| Formula | Space group | Case | Method | Remark | Result |
|---|---|---|---|---|---|
| hexagonal Ni6PtPd | P-6m2 | magnetic ordering: ferromagnetic | PBEsol+SOC | - | near-Fermi-level density of states (DOS, window half-width ≈ 0.2 eV) 1.848 states/eV per atom; largest local magnetic moment (spin contribution) 0.685 μ_B; largest orbital moment magnitude on any atom 0.103 μ_B |
| NbRhCu2Ni2 | Imm2 | - | PBEsol | - | near-Fermi-level density of states (DOS, window half-width ≈ 0.2 eV) 0.701 states/eV per atom; Voigt–Reuss–Hill shear modulus 105.3 GPa; E_VRH 274.3 GPa; Poisson's ratio (Hill) 0.302; polycrystalline longitudinal sound velocity 6.087 km s⁻¹; polycrystalline shear wave velocity 3.242 km s⁻¹ |
| Sc4Si2N | I4/mmm | - | MVS | - | near-Fermi-level density of states (DOS, window half-width ≈ 0.2 eV) 0.837 states/eV per atom |
| NiAgCuAl5 | P3m1 | - | r2SCAN | - | near-Fermi-level density of states (DOS, window half-width ≈ 0.2 eV) 0.237 states/eV per atom |
| rhombohedral AgCO3 | R-3c | biaxially strained by +1% in the (0001) plane | PBEsol | - | near-Fermi-level density of states (DOS, window half-width ≈ 0.2 eV) 0.493 states/eV per atom; strain energy per atom 0.792 meV atom⁻¹; average in-plane stress (tensile positive) 1.288 GPa |
| tetragonal CuRh2Zr | I4/mmm | - | MS2 | - | near-Fermi-level density of states (DOS, window half-width ≈ 0.2 eV) 0.838 states/eV per atom; average Fermi velocity 3.199 10⁵ m/s |
| trigonal AlAu6La2 | P-3m1 | - | LDA | - | near-Fermi-level density of states (DOS, window half-width ≈ 0.2 eV) 0.437 states/eV per atom |
| tetragonal SnCo2Ce2GeH2 | P4mm | - | AM05 | - | near-Fermi-level density of states (DOS, window half-width ≈ 0.2 eV) 1.762 states/eV per atom |
| tetragonal ZnTiLa2As2O2 | P-4m2 | +1.5% strain applied along the [100] axis | LAK | - | near-Fermi-level density of states (DOS, window half-width ≈ 0.2 eV) 0.458 states/eV per atom |
| tetragonal Mo4W5Ta | P4/mmm | biaxially strained by +1.5% in the (001) plane | rSCAN | doubtful | near-Fermi-level density of states (DOS, window half-width ≈ 0.2 eV) 0.527 states/eV per atom |
| tetragonal ordered Pd4Te0.5S0.5 | P-4 | +1.5% [110]/[001] shear strain | TM | - | near-Fermi-level density of states (DOS, window half-width ≈ 0.2 eV) 0.490 states/eV per atom |
| Ti5WCo4 | P4/mmm | - | rSCAN | - | near-Fermi-level density of states (DOS, window half-width ≈ 0.2 eV) 0.981 states/eV per atom |
| tetragonal Ga5CoU | P4/mmm | - | optB88-vdW | - | near-Fermi-level density of states (DOS, window half-width ≈ 0.2 eV) 0.597 states/eV per atom |
| monoclinic W2Ta5 | C2/m | - | HSE06 | - | near-Fermi-level density of states (DOS, window half-width ≈ 0.2 eV) 0.702 states/eV per atom; Voigt–Reuss–Hill shear modulus 89.86 GPa; E_VRH 238.7 GPa; Poisson's ratio (Hill) 0.328; polycrystalline longitudinal sound velocity 4.496 km s⁻¹; polycrystalline shear wave velocity 2.274 km s⁻¹ |
| Cr4Ru | I4/m | -3% biaxial strain in the (100) plane | PBEsol | - | near-Fermi-level density of states (DOS, window half-width ≈ 0.2 eV) 1.112 states/eV per atom; strain energy per atom 32.59 meV atom⁻¹; average in-plane stress (tensile positive) -15.39 GPa |
| monoclinic VPt2S6 | C2/m | - | r²SCAN-L | - | near-Fermi-level density of states (DOS, window half-width ≈ 0.2 eV) 0.475 states/eV per atom; spin polarization near E_F 89.53 %; largest local magnetic moment (spin contribution) 1.189 μ_B |
| orthorhombic CuSrBaP2 | Cmc2_1 | - | LDA | - | near-Fermi-level density of states (DOS, window half-width ≈ 0.2 eV) 0.612 states/eV per atom |
| tetragonal PdCoY2C | P4/mmm | (001)-plane biaxial strain: +2%, cell clamped out of plane | r2SCAN | - | near-Fermi-level density of states (DOS, window half-width ≈ 0.2 eV) 0.452 states/eV per atom; strain energy per atom 11.78 meV atom⁻¹; average in-plane stress (tensile positive) 5.123 GPa |
| monoclinic Nb2PtS4Se2 | C2/m | - | SOGGA11 | - | near-Fermi-level density of states (DOS, window half-width ≈ 0.2 eV) 0.178 states/eV per atom |
| hexagonal FeHfAs | P-62m | - | WC | not the ground state | near-Fermi-level density of states (DOS, window half-width ≈ 0.2 eV) 0.562 states/eV per atom; spin polarization near E_F -23.35 %; largest local magnetic moment (spin contribution) 1.100 μ_B |
| cubic NiPt7 | Fm-3m | - | mBEEF | - | near-Fermi-level density of states (DOS, window half-width ≈ 0.2 eV) 1.497 states/eV per atom; spin polarization near E_F -27.95 %; largest local magnetic moment (spin contribution) 1.159 μ_B |
| trigonal In4NAs3 | P3m1 | +2% strain applied along the [0001] axis | v2-sregTM | - | near-Fermi-level density of states (DOS, window half-width ≈ 0.2 eV) 0.100 states/eV per atom |
| monoclinic VHf2Se4Te2 | C2/m | under 6 GPa pressure | r²SCAN+D3(BJ) | - | near-Fermi-level density of states (DOS, window half-width ≈ 0.2 eV) 0.331 states/eV per atom; spin polarization near E_F 48.76 %; largest local magnetic moment (spin contribution) 1.645 μ_B |
| monoclinic W5Ta4 | C2/m | in the unit cell of V4W5 | r2SCAN | - | near-Fermi-level density of states (DOS, window half-width ≈ 0.2 eV) 0.437 states/eV per atom |
| tetragonal Ni3PtFe2Re4 | P4mm | - | r2SCAN | - | near-Fermi-level density of states (DOS, window half-width ≈ 0.2 eV) 0.847 states/eV per atom; spin polarization near E_F 7.28 %; largest local magnetic moment (spin contribution) 2.567 μ_B |
| trigonal VTaSSe3 | P3m1 | in the unit cell of TaSnSSe3 | BEEF-vdW | - | near-Fermi-level density of states (DOS, window half-width ≈ 0.2 eV) 0.710 states/eV per atom; spin polarization near E_F 42.83 %; largest local magnetic moment (spin contribution) 1.350 μ_B |
| LaBiS | P4/nmm | -2.4% biaxial strain in the (001) plane, other dimensions held | PBEsol | doubtful: the k-mesh, or the interpolation on it, may be too coarse | near-Fermi-level density of states (DOS, window half-width ≈ 0.2 eV) 0.121 states/eV per atom |
| monoclinic BiCoTa3 | P2_1/m | in the unit cell of Zr3CoBi | HSE06 | - | near-Fermi-level density of states (DOS, window half-width ≈ 0.2 eV) 0.457 states/eV per atom |
| MnCr2B4 | Immm | - | PBEsol | - | near-Fermi-level density of states (DOS, window half-width ≈ 0.2 eV) 0.642 states/eV per atom; spin polarization near E_F 1.13 %; largest local magnetic moment (spin contribution) 1.305 μ_B |
| Ca2Cr2O5 | P4/mmm | on the lattice of Ca2Ti2O5 | r2SCAN | - | near-Fermi-level density of states (DOS, window half-width ≈ 0.2 eV) 0.276 states/eV per atom; spin polarization near E_F 99.98 % |
| Bi2RuAlO6 | R-3 | +1% biaxial strain in the (0001) plane | revTPSS | - | near-Fermi-level density of states (DOS, window half-width ≈ 0.2 eV) 0.426 states/eV per atom; spin polarization near E_F -96.34 %; largest local magnetic moment (spin contribution) 0.726 μ_B |
| hexagonal Co3MoB2 | P6/mmm | in the unit cell of NbCo3B2 | PBEsol+SOC | doubtful | near-Fermi-level density of states (DOS, window half-width ≈ 0.2 eV) 0.905 states/eV per atom |